1. MoSeTe (P6$_3$mc, hexagonal), free-standing 2D crystal, 3 ML: rev-vdW-DF2 (remark: doubtful) electron affinity 5.5 eV